First-principles data

a-InGaZnO4 (low density, 4.75 g/cc), In atom (with a share of the trapped electrons; neighbours O at 2.13, 2.15, 2.25 and 2.33 Å; nearest metal In at 2.96 Å; 1.65 Å from the defect) at an O vacancy (charge 0; the missing O was bonded to 3 In; nearest metals In at 1.7 Å, In at 1.9 Å, In at 2.0 Å, Zn at 3.1 Å and Zn at 3.4 Å)
functional: DFT-r2SCAN
remark: not checked against measurements; a learned potential made the glass; with the core hole its sign may differ
ΔEB(In 1s, initial state) with respect to the pristine-film In average: 0.06 eV
initial-state chemical shift of the In 1s XPS binding energy from the same atom's defect-free value: 0.46 eV